DFT results

Calculations on a Bi dopant on a vanadium site (Bi_V) in α-Cu3V2O8 (1 in 4) with r²SCAN+D3(BJ) yield a net spin moment of the cell of 6 μB and a largest spin moment on one atom of 0.703 μB.

Calculations on YCoAl5 [P4/mmm, No. 123] with PBEsol yield an elastic constant C33 of 214.2 GPa, an elastic constant C44 of 69.79 GPa and a Poisson's ratio (Hill average) of 0.198.

With HSE12, we obtain for FeAuSb4(010) [P2_1/c, No. 14] (12.8 Å film) a net magnetic moment of 0.33 μB per atom.

Calculations on the (10-10) surface of Ca2Cu4SiGe [P-3m1] (3.5 Å film) with PBEsol+D3 yield a density of states within about 0.2 eV of the Fermi level of 0.445 states/eV per atom.